Simulation summary

At the transition-state theory on r²SCAN+rVV10 level, MoO2Cl2 adsorbed on a full inhibitor layer of aniline (bound by aniline + OH* → C6H6N* + H2O; 3.4 per nm²), less one molecule per cell, on OH-terminated amorphous SiO<sub>2</sub> (4.1 OH nm⁻²) (supercell area 1.45 nm², p<sub>gas</sub> = 10 Pa) (remark: not checked against measurements; one patch of a glass that a learned potential made; the slab has a lower form; with estimated vibrations) shows a log10 of the equilibrium fractional coverage by the intact molecule, ignoring reactions (400 °C) of -8.6.
At the transition-state theory on rev-vdW-DF2//r²SCAN+rVV10 level, (2,4-dimethylpentadienyl)(ethylcyclopentadienyl)ruthenium adsorbed on a full inhibitor layer of 3-hexyne (bound by hexyne → C6H9* + ½ H2; 3.2 per nm²) on bare (0001) face of ruthenium (supercell area 1.57 nm², p<sub>gas</sub> = 10 Pa) (remark: not checked against measurements; with estimated vibrations) shows a log10 of the equilibrium fractional coverage by the intact molecule, ignoring reactions (250 °C) of -10.0.
According to transition-state theory on HSE06-D3(BJ)//r²SCAN+rVV10, butylamine adsorbed on OH-terminated amorphous HfO<sub>2</sub> (6.7 OH nm⁻²) (supercell area 1.19 nm², p<sub>gas</sub> = 10 Pa) (remark: not checked against measurements; one patch of a glass that a learned potential made) has a log10 of the equilibrium fractional coverage by the intact molecule, ignoring reactions (250 °C) of -0.2.
According to transition-state theory on r²SCAN+rVV10, pentakis(dimethylamido)tantalum adsorbed on a full inhibitor layer of aniline (bound by aniline → C6H6N* + ½ H2; 2.0 per nm²), less one molecule per cell, on bare (110) face of tungsten (supercell area 1.48 nm², p<sub>gas</sub> = 10 Pa) (remark: not checked against measurements; with estimated vibrations) has a log10 of the equilibrium fractional coverage by the intact molecule, ignoring reactions (250 °C) of -4.6.
At the transition-state theory on r²SCAN+rVV10 level, (benzene)(1,3-cyclohexadiene)ruthenium adsorbed on a full inhibitor layer of aniline (bound by aniline → C6H6N* + ½ H2; 4.5 per nm²), less one molecule per cell, on clean TiN(100) (supercell area 1.78 nm², p<sub>gas</sub> = 10 Pa) (remark: not checked against measurements; its electronic state is in doubt; with estimated vibrations) shows a log10 of the equilibrium fractional coverage by the intact molecule, ignoring reactions (250 °C) of -8.3.
At the transition-state theory on optB88-vdW//r²SCAN+rVV10 level, tricarbonyl(1,3-cyclohexadiene)ruthenium adsorbed on clean C54-TiSi<sub>2</sub>(001) (supercell area 1.57 nm², p<sub>gas</sub> = 10 Pa) (remark: not checked against measurements; includes a rearrangement of the surface; the adsorbed molecule has a nearly broken bond; the slab has a lower form) shows a log10 of the equilibrium fractional coverage by the intact molecule, ignoring reactions (250 °C) of 0.0.
At the transition-state theory on rev-vdW-DF2//r²SCAN+rVV10 level, MoCl5 adsorbed on a full inhibitor layer of (dimethylamino)trimethylsilane (bound by SiMe3(NMe2) + H* → SiC3H9* + C2H7N; 2.8 per nm²) on Cu<sub>2</sub>O(100) with 5.6 bridging OH/nm² (model of native copper oxide) (supercell area 1.43 nm², p<sub>gas</sub> = 10 Pa) (remark: not checked against measurements; its electronic state is in doubt; the adsorbed precursor is ionized, so this holds only at about one per cell; with estimated vibrations) shows a log10 of the equilibrium fractional coverage by the intact molecule, ignoring reactions (400 °C) of -7.6.
According to transition-state theory on rev-vdW-DF2//r²SCAN+rVV10, MoCl5 adsorbed on a full inhibitor layer of methanethiol (bound by MeSH → CH3S* + ½ H2; 7.8 per nm²), less one molecule per cell, on bare (110) face of molybdenum (supercell area 1.54 nm², p<sub>gas</sub> = 10 Pa) (remark: not checked against measurements; each molecule is taken to wait as the bound ion; the adsorbed precursor is ionized, so this holds only at about one per cell; with estimated vibrations) has a log10 of the equilibrium fractional coverage by the intact molecule, ignoring reactions (400 °C) of 0.0.